Formula & Space group & Case & Method & Remark & Result \\
\hline
GaInO4Zn & P2/m, #10 & hydrogen-lithium pair (H_i–Li_Zn), Ga and Zn ordered in rows, charge 0, atom: O with 1 H at 1.00 Å, 1 Ga at 1.91 Å, 1 Zn at 2.03 Å and 1 Li at 2.08 Å, 1.0 Å from the defect & r2SCAN ΔSCF & such values missed their lab check & oxygen 1s core-electron binding energy minus its value at the same site in the defect-free lattice 1.35 eV; O 1s core-level binding energy shift relative to the average over O sites in the perfect crystal 1.43 eV; initial-state contribution to the O 1s core-level shift relative to the same site in the perfect crystal 0.75 eV; final-state term of the O 1s CLS (referenced to the equivalent site in the defect-free bulk) 0.60 eV \\
ordered GeSe0.75S0.25 & P-1, #2 & germanium-site aluminum, an ordered alloy, on the 2i site with 1 S + 2 Se neighbours at a mean 2.53 Å & DD-RSH-CAM & a charge may not be stable; this method missed its lab check & donor level (+/0) above E_v 0.66 eV; donor level (+/0) below E_c 0.75 eV; acceptor level (0/-) above E_v 0.70 eV; acceptor level (0/-) below E_c 0.72 eV \\
(2×1) phase of Cl-covered Si(001) & - & reaction AsH3(g) + Cl* → AsH2* + HCl(g) (exchange with a surface group; the two bonds swap partners) at a surface Ge atom next to Ge, 2.36 nm² cell & ωB97M-V//r2SCAN+rVV10 & not checked against measurements; includes a rearrangement after desorption & ΔE_des of the gaseous product -0.14 eV \\
chlorinated (0001) surface of α-Al2O3 bearing 5.1 terminal chlorine atoms and 5.1 bridging OH groups per square nanometer & - & etch step *AlCl + *O + HF(g) + HF(g) → *AlCl-F + *O-H + HF(g) (HF splitting its H-F bond over AlCl and O, with a second HF as the proton's relay), 1.37 nm² cell & r2SCAN+rVV10 & the saddle covers only a later part of the step & Δμ_⊥ per cell (initial surface → TS, outward positive) 0.02 e Å \\
CH3CH2C(O)CHCCHCH + O → CH3CH2C(O)CHCCHC + OH reaction with all species adsorbed on Ir(211) & - & - & r2SCAN+rVV10//rev-vdW-DF2 & the same calculation in rev-vdW-DF2 missed its lab check & E_TS − E_IS, with the reactants adsorbed separately as the initial state 1.66 eV \\
reaction Mo(N(CH3)2)* + H* → Mo* + HN(CH3)2* on Mo(111) & - & - & optB88-vdW//rev-vdW-DF2 & this method puts whole depositions too far uphill & ΔE of reaction with adsorbates at infinite separation 0.83 eV \\
hydroxylated monoclinic ZrO2(-111), with 4.5 bridging OH per nm² & - & recoil ejection of OH from the surface, kick along the outward normal to the group OH as a whole, which has 2 O-Zr bonds to the surface and whose O lies 0.39 Å below the highest atom, 1.33 nm² cell at 0 K & HSE06 on r2SCAN geometries & not checked against measurements & energy required to fully detach neutral OH without re-optimisation of either fragment 5.50 eV \\
extra Ca atom in OSG (SiCOH) with a methyl group on every Si & - & charge +1, mean over cells' lowest sites & DFT (r2SCAN) & this method missed its lab check; the glass is a bond-switching model & distance between Ca and the closest atom 2.30 Å \\